{"formula": "third transition state in the aqueous cleavage of the Ta-N bond of TaO(OH)2-NHTaO(OH)2 (a cluster model of the oxidised surface of a nitride of Ta) by HF2⁻", "case": "3 further explicit waters, etchant at 1 mol/L, a path on which the metal first binds the new group; at this point: Ta-N breaks", "xc": "B3LYP-D4/C-PCM", "r(Ta–N_leaving) [Å]": 3.409, "magnitude of the imaginary frequency ν‡ [1/cm]": 40}